First-principles data

* α-cristobalite SiO2(101) surface with 4.9 single silanol groups/nm², reaction O-H* + Ti(C5Me5)(OMe)3 → O-Ti(C5Me5)(OMe)2* + MeOH (first ligand exchange), calculated in a cell of 1.63 square nanometers: HSE06-D3(BJ)//r2SCAN+rVV10 with a ωB97M-V cluster correction (remark: r2SCAN+rVV10 missed its lab check on barriers) intrinsic activation energy (adsorbed state to transition state) 0.40 eV, transition-state energy relative to the separated reactants -0.92 eV, activation barrier for the reverse reaction, starting from the adsorbed products 0.79 eV, overall kinetic barrier (largest E_later − E_earlier over all pairs of states, counting desorption) 0.50 eV
* hydroxylated anatase TiO2(001), with 4.7 terminal OH per nm², reaction O-Ti(OMe)3* + H2O → O-Ti(OH)(OMe)2* + MeOH (co-reactant's ligand exchange; following O-H* + Ti(OMe)4 → O-Ti(OMe)3* + MeOH; the grafted Ti is bonded to one O and one OH of the surface), 1.28 nm² cell: HSE06-D3(BJ)//r2SCAN+rVV10 (remark: r2SCAN+rVV10 missed its lab check on barriers; a higher saddle may lie on the way; the barrier may be largely the molecule's release from another site; the saddle covers only a later part of the step) ΔE‡ (from the adsorbed state) 0.81 eV, transition-state energy relative to the separated reactants 0.10 eV, overall kinetic barrier for reaction and desorption (largest cumulative climb between any state and a later one) 1.24 eV
* (111)-oriented germanium in which every top surface atom carries one H atom, etch step (*Ge)3GeBr + HBr(g) → (*Ge)2GeBr2 + *GeH (HBr breaking the Ge-Ge back bond), computational cell spanning 1.25 nm² in the surface plane: r2SCAN+rVV10 (remark: this method missed its lab check on barriers) barrier height ΔE‡ above the adsorbed pre-reaction complex 1.93 eV, transition-state energy relative to the separated reactants 1.71 eV, reverse barrier height 1.23 eV
* (2×1) Si(100) with one hydrogen atom chemisorbed on each atom of the surface dimers, etch step Br2(g) → Br (held as an anion, near the surface but with no covalent bond to it) + Br (on a further Si and its neighbour Si), with the surface's Si-Si parted (the first reaction of Br2 near the Si-Si dimer bond of (*Si)2(*SiH)SiBr), computational cell spanning 1.18 nm² in the surface plane: rev-vdW-DF2//r2SCAN+rVV10 (remark: r2SCAN+rVV10 missed its lab check on barriers; another bond may react more easily) barrier height ΔE‡ above the adsorbed pre-reaction complex 0.26 eV, transition-state energy relative to the separated reactants -0.16 eV, reverse barrier height -0.03 eV, overall Ea (max. rise from any state to a later state) 0.29 eV
* H-covered InN(000-1), reaction NH2(g) + H* → NH3(g) (abstraction by a radical) at a surface N atom, H on three top atoms in four, 1.30 nm² cell: HSE06-D3(BJ)//r2SCAN+rVV10 (remark: r2SCAN+rVV10 missed its lab check on barriers; the barrier may be largely the molecule's release from another site) ΔE‡ (from the adsorbed state) 0.61 eV, transition-state energy relative to the separated reactants 0.03 eV, Ea,rev (from adsorbed products) 0.56 eV
* bare GaP(110), etch step SF4(g) → F (on 1 Ga) + SF3 (on 1 P) (SF4 breaking its S-F bond), 1.25 nm² cell: r2SCAN+rVV10 (remark: not checked against measurements; a lower path may exist; no saddle was found) activation barrier relative to the initial state 0.00 eV
* hydroxylated bixbyite In2O3(111) (3.4 bridging OH nm⁻²), reaction O-SnCl3* + H2O → O-SnCl2(OH)* + HCl (co-reactant's ligand exchange; following O-H* + SnCl4 → O-SnCl3* + HCl; the grafted Sn is bonded to one O and one OH of the surface), cell cross-section 1.78 nm² parallel to the surface: RPBE//r2SCAN+rVV10 (remark: r2SCAN+rVV10 missed its lab check on barriers; no saddle was found; the barrier may be largely the molecule's release from another site) ΔE‡ (from the adsorbed state) 0.99 eV
* bare AlN(10-10) surface, etch step *AlCl2 + Cl2(g) → *AlCl2-Cl + Cl (on 1 Al and 1 N), where Cl is shared with Al (Cl2 splitting its Cl-Cl bond; once the site has reacted with 2 Cl2), simulation cell with a 0.93 nm² cross-section parallel to the surface: RPBE//r2SCAN+rVV10 (remark: not checked against measurements; a barrierless path may exist; a higher saddle may lie on the way; a lower path may exist; the saddle covers only a later part of the step) activation barrier relative to the initial state 0.12 eV, transition-state energy relative to the separated reactants -2.13 eV
* fluorinated monoclinic HfO2(-111), with 18.3 F per nm², ligand transfer F* + Al(CH3)3 → CH3* + AlF(CH3)2, which hands CH3 to a top Hf atom (originally bonded to 5 F and 3 O; already with 1 CH3 in place of as many F), 1.31 nm² cell: HSE06-D3(BJ)//r2SCAN+rVV10 (remark: r2SCAN+rVV10 missed its lab check on barriers; a higher saddle may lie on the way; a surface atom is also pulled from its site; the starting surface has a lower form; the surface is metastable, as it has a lower form) barrier height measured from the adsorbed state 0.81 eV, transition-state energy relative to the separated reactants -0.10 eV, reverse activation barrier relative to the adsorbed products 1.62 eV
* H-covered diamond(111), reaction SiH3(g) + H* → SiH4(g) (abstraction by a radical) at a surface C atom, 0.88 nm² cell: HSE06-D3(BJ)//r2SCAN+rVV10 with a ωB97M-V cluster correction (remark: r2SCAN+rVV10 missed its lab check on barriers) ΔE‡ (from the adsorbed state) 0.73 eV, transition-state energy relative to the separated reactants 0.53 eV, Ea,rev (from adsorbed products) 0.25 eV, overall kinetic barrier for reaction and desorption (largest cumulative climb between any state and a later one) 0.73 eV
* 5-fold site on the GaF3(01-12) surface, ligand transfer F* + SOCl2 → Cl* + SOFCl, which hands Cl to a top Ga atom (originally bonded to 5 F), simulation cell with a 2.01 nm² cross-section parallel to the surface: RPBE//r2SCAN+rVV10 (remark: r2SCAN+rVV10 missed its lab check on barriers; the barrier may be largely the molecule's release from another site) barrier height measured from the adsorbed state 0.89 eV, transition-state energy relative to the separated reactants 0.75 eV, reverse activation barrier relative to the adsorbed products 0.01 eV
* a-HfSiO4, reaction Si-O + CH3OH → Si-OCH3 + H-O of one molecule with one Si-O bond, one representative site: d(Si–O) = 1.66 Å, attacked Si neighbors 4 O, leaving O neighbors 1 Si + 2 Hf, ∠Si–O–X = 100°, 101° from this bond: PBE0-D3(BJ) on r2SCAN+rVV10 geometries (remark: barely checked against measurements; a learned potential made the glass; other bonds change too; probably about 0.2 eV too low, to judge by coupled cluster on molecules; the search is unsure in glasses with a metal; the highest of 2 saddles; includes the molecule's move from another atom, where it may react more easily; a higher saddle may lie on the way) transition-state energy above the molecule's lowest state beside the bond 2.11 eV
* bare m-WO3(001), reaction H2O → OH* + H* (dissociative adsorption), cell cross-section 1.08 nm² parallel to the surface: rev-vdW-DF2//r2SCAN+rVV10 (remark: r2SCAN+rVV10 missed its lab check on barriers) ΔE‡ (from the adsorbed state) 1.19 eV, transition-state energy relative to the separated reactants 0.13 eV, activation energy of the reverse reaction 0.03 eV, energetic span of the reaction path (largest rise from any state to a later one) 1.19 eV
* amorphous Si3N4 with 4.3 F and 4.3 NH per nm², etch step (*N)3SiF + FNO(g) → (*N)2SiF2 + *N(NO) (FNO breaking the Si-N back bond), at the Si that starts bonded to F at 1.58, N at 1.73, N at 1.77 and N at 1.80 Å, whose 1.77 Å bond breaks, 1.16 nm² cell: rev-vdW-DF2//r2SCAN+rVV10 (remark: r2SCAN+rVV10 missed its lab check on barriers; a lower path may exist; its edge-sharing tetrahedra may be unusually reactive; one patch of a glass that a learned potential made; one site of one small amorphous model; the saddle may be that of another motion; the surface is metastable, as it has a lower form) barrier height ΔE‡ above the adsorbed pre-reaction complex 0.54 eV, transition-state energy relative to the separated reactants 0.10 eV, reverse barrier height 1.07 eV
* a-Hf2Si2O5N2, reaction Hf-O + H2 → Hf-H + H-O of one molecule with one Hf-O bond, at the bond site of the lowest-energy saddle point identified: r2SCAN+rVV10 (remark: barely checked against measurements; a learned potential made the glass; probably about 0.2 eV too low, to judge by coupled cluster on molecules; the search is unsure in glasses with a metal; the attacked bond doesn't fully break; a higher saddle may lie on the way) transition-state energy above the molecule's lowest state beside the bond 0.91 eV
* bare bixbyite Sc2O3(111), ligand transfer O* + Hacac → O-H* + acac*, which hands acac to a top Sc atom (originally bonded to 5 O), 1.67 nm² cell: rev-vdW-DF2//r2SCAN+rVV10 (remark: not checked against measurements; a lower path may exist) barrier height measured from the adsorbed state 0.16 eV, transition-state energy relative to the separated reactants -1.14 eV, activation energy of the reverse reaction 0.71 eV, effective barrier, defined as the largest rise from any state to a later state 0.16 eV